Computed values

Crystal  Space group  Theory  Reuss-averaged bulk modulus at 300 K (PBEsol) [GPa]
YbCuAs (ytterbium copper arsenide)  P6$_3$/mmc, #194  PBEsol, Reuss's bound at 300 K  69
ScSiB  I4$_1$md, #109  PBEsol, Reuss's bound at 300 K  147
Zr$_2$SnC MAX phase  -  PBEsol, Reuss's bound at 300 K  134.7
LuPdAs (lutetium palladium arsenide)  P$\bar{6}$2m, #189  PBEsol, Reuss's bound at 300 K  118.9
Zr$_2$TaCN$_2$  I4/mmm, #139  PBEsol, Reuss's bound at 300 K  275
Ga$_3$Si$_5$P$_2$  Pmma, #51  PBEsol, Reuss's bound at 300 K  81
BaTaNbO6  P-3  PBEsol, Reuss's bound at 300 K  79.4
intermetallic BaPd$_2$Cd$_4$  P4$_2$/mnm, #136  PBEsol, Reuss's bound at 300 K  67.6
TaAs (tantalum arsenide)  I4$_1$md, #109  PBEsol, Reuss's bound at 300 K  185
intermetallic Y$_2$AgAu$_2$  I4/mmm, #139  PBEsol, Reuss's bound at 300 K  84.3
intermetallic LiHo$_2$Al  Fm$\bar{3}$m, #225  PBEsol, Reuss's bound at 300 K  52
intermetallic Y$_4$PdIn$_{12}$  Im$\bar{3}$m, #229  PBEsol, Reuss's bound at 300 K  65
Lu3YSn2C2  P3m1  PBEsol, Reuss's bound at 300 K  85.7
PrPdP (praseodymium palladium phosphide)  P6$_3$/mmc, #194  PBEsol, Reuss's bound at 300 K  111
ErYbMg2  P4/mmm  PBEsol, Reuss's bound at 300 K  34.9
intermetallic Dy$_2$Tl$_5$In  I4/mmm, #139  PBEsol, Reuss's bound at 300 K  53.9